At the r²SCAN level, tetragonal potassium cadmium fluoride shows a net magnetic moment μ of 0.00 μB per atom.